Simulation summary

NaBaB11C (Imm2) was studied in diffusion Monte Carlo on cohesion (with LDA's fixed nodes), where its atomisation energy per atom calculated with diffusion QMC equals 5.77 eV per atom.
monoclinic BaRh2Ge2As4 (#7) was studied in r²SCAN, where its calculated density equals 6.66 g cm⁻³, its signed distance to the hull of all other phases (positive above) equals 127 meV atom⁻¹, its cohesive energy equals 4.10 eV per atom and its Fermi-level density of states equals 0.17 per eV per atom.
Pd5Se (C2/m) was studied in PBEsol+DMFT at 600 K with a fixed double counting, where its magnetic-ion contribution to the states at the poorer edge of the DMFT gap (0 if there is no gap or a wide band sets it) equals 0.00 %.
Within r²SCAN, a (211) slab of cubic Hf4Os3Au (#229) is found to have a surface energy σ of 2.3 J/m2.
Within r²SCAN, monoclinic LiSrCuO2 (#15) is found to have an atomic volume of 13 Å^3/atom.
Within AMSET (on r2SCAN's bands), hexagonal In2TeSe (#187) is found to have an electron drift mobility in the PV cell of 863.9 cm²/Vs and a hole mobility in the cell of 223.5 cm²/Vs.
CrP2N5 (C2/m) was studied in r2SCAN+rVV10, where its calculated density equals 3.16 g cm⁻³, its signed distance to the hull of all other phases (positive above) equals 168 meV atom⁻¹ and its cohesive energy equals 4.73 eV per atom.
tetragonal Mg3Fe4Pd6ZnAl6 (#123) was studied in r²SCAN, where its calculated density equals 6.88 g cm⁻³, its cohesive energy equals 4.11 eV per atom and its Fermi-level density of states equals 0.291 per eV per atom.